Computed values

H2(ad) on a Rh(211) slab preloaded with 2.2 C5H4Et groups per nm², cell cross-section 1.78 nm^2 by r²SCAN+rVV10//rev-vdW-DF2 (remark: the same calculation in rev-vdW-DF2 missed its lab check on clean surfaces; it may split as it lands; the search may have missed a lower arrangement of the layer; the slab's lower magnetic state isn't used; the clean surface's cell may differ in width; it binds differently on the clean surface) → E_ads − E_ads(clean surface), positive if weaker 0.63 eV